hybrid DFT (HSE06) run on AgAlCd2Se4 (I-42m, No. 121) finished: calculated direct band gap = 1.810 eV
MACE-MPA-0 (machine-learned potential) run on Cu2LaSi (R-3m, No. 166) finished: bulk modulus B0 = 77 GPa
DFT (r2SCAN) run on MgInF6 (Fm-3m) finished: volume = 16.4 Å3/atom
PBEsol+D3(BJ) run on Ca3Zn2P4 (C2/m) (remark: doubtful: it includes the strain energy of another functional's geometry) finished: heat of formation = -0.91 eV/atom
r2SCAN0 run on ordered Sn0.5Si0.5 (F-43m, No. 216) finished: calculated band gap Eg = 1.76 eV
LDA (VWN) run on MgRh2NiC (P4/mmm) finished: density of states within about 0.2 eV of the Fermi energy = 0.252 states/eV per atom
hybrid DFT (HSE06) run on In2ZnZr (P4/mmm, No. 123) finished: stiffness matrix element C13 = 56.48 GPa, stiffness matrix element C33 = 170.8 GPa, stiffness matrix element C44 = 56.67 GPa, Poisson's ratio (Hill) = 0.243, longitudinal sound velocity vl (polycrystalline) = 4.588 km s⁻¹, S-wave velocity of the polycrystalline material = 2.672 km s⁻¹
DFT (PBEsol) run on BaSn2Te4Tl2 (C2/m, No. 12), +3% strain applied along the [010] axis finished: strain energy per atom = 3.540 meV/atom, uniaxial stress (+ tensile, − compressive) = 1.075 GPa
DFT (PBEsol) run on LaPd2Ti (P4/mmm, No. 123) finished: bulk modulus B0 = 111 GPa
PET-OMat-S (machine-learned potential) run on CPbV2 (P6_3/mmc, No. 194) finished: min. optical phonon freq. at Γ (imag. as negative) = 48.14 cm-1
PET-OMat-S (machine-learned potential) run on EuPtSiSn2 (I4mm, No. 107) finished: arithmetic mean of the Voigt and Reuss shear moduli = 26.45 GPa, Hill-averaged Young's modulus = 71.15 GPa, stiffness matrix element C11 = 100.5 GPa, stiffness matrix element C12 = 58.49 GPa, stiffness matrix element C13 = 63.61 GPa, stiffness matrix element C33 = 120.4 GPa
DFT (PBEsol) run on AgSTe (P1, No. 1) finished: heat of formation = 0.05 eV/atom
DFT (PBEsol) run on AgAu2O6Pd3 (P2/m, No. 10) finished: bulk modulus B0 = 152 GPa
HSE06+D3(BJ) run on TiS2 (P63mc) (remark: without LO-TO splitting) finished: highest Γ-point phonon frequency = 439 cm-1
hybrid DFT (HSE06) run on As3GaIn5PSb2 (P1, No. 1) finished: hole effective mass (harmonic mean over directions) = 0.062 m_0, In5GaP4Sb2–In5GaAs4Sb2 mixing energy (C222 endmembers as reference) = 1.084 meV/atom
PET-MAD-S 1.6+D3(BJ) (machine-learned potential) run on AuCuGa2Te3Se (Cm) finished: bulk modulus B0 = 58 GPa